DFT results

InHgAgTe3 (P1), Cm-ordered, unlike-pair fraction 71%; DFT-PBEsol; volume: 33.6 Å³/atom
Li2SiSeO6 (R3); DFT-PBEsol; lowest optical phonon at the zone centre (negative if imaginary): 262.5 cm⁻¹; mean electronic relative permittivity: 3.550; long-wavelength refractive index (mean over directions): 1.884; birefringence (extraordinary less ordinary index): -0.224
SiO2 (P1); DFT-r2SCAN (remark: doubtful); hole mass (harmonic mean over directions): 4.683 m_e
KScBi2O6 (R3); WC; energy of formation: -1.79 eV/atom
CoCuMn2Se4 (P-42m); DFT-r2SCAN (remark: doubtful: it relaxed to a cell whose proportions differ from the given one's by over 8%); net moment: 1.50 μB/atom
Hg2MgTe3 (Cc); DFT-HSE06; volume: 34.8 Å³/atom
MoW2Se6 (P-6m2), under an applied pressure of 1 GPa; GFN1-xTB (tight binding); mean electron mass: 0.82 m_e
PbGeSi (P-3m1); HSEsol+SOC; calculated band gap: 0.00 eV